DFT results

| crystal | system | functional | remark | result |
|---|---|---|---|---|
| V_OH defect (one H inside an O vacancy) in a-In-Ga-Zn-O with In:Ga:Zn = 3:1:2 | q = +1, H–In = 1.87 and 2.10 Å, nearest O at 2.91 Å from H | DFT (r2SCAN) | a learned potential made the glass; this method's wavenumbers just missed their lab check | wavenumber of the stiffest harmonic H mode 1306 cm^-1; Bader charge of H -0.44 e |
| N on O's site in amorphous InGaZnO4 (cooled at 3 K/ps) | - | hybrid DFT (HSE06) | a learned potential made the glass; not checked against measurements, and a related check on crystals missed; a single hole may be bound too weakly | standard deviation over sites of the effective correlation energy U 0.49 eV |
| clean Mo(110) | reaction Mo(CO)6 → Mo(CO)5* + CO* at a full inhibitor layer of butanal (bound by butanal → C4H7O* + ½ H2; 5.9 per nm²), less one molecule per cell,, cell footprint 1.54 nm², gas pressure set to 10 Pa | transition-state theory on rev-vdW-DF2//r2SCAN+rVV10 | not checked against measurements; with estimated vibrations | Arrhenius Ea of the reaction from the adsorbed state at 250 °C 1.81 eV; log10 of the first-order rate constant for reaction of the adsorbed species, in s⁻¹, at 250 °C -8.5; common logarithm of the rate coefficient for the reverse process (per second) at 250 °C -7.0; lg of the reactive collision probability at the surface at 250 °C -23.0 |
| F-terminated α-cristobalite SiO2(101) (4.9 F/nm²) | C atom (bonded to 3 H and Si; one of 3 alike) of intact adsorbed SiMe3(NMe2), 0.61 nm⁻² coverage | HSE06 ΔSCF on r2SCAN+rVV10 geometries | its lab check passed, but had no case like this | binding energy Eb of the carbon 1s level with respect to the vacuum level of the surface without adsorbates (calibrated to one measured line) 290.47 eV |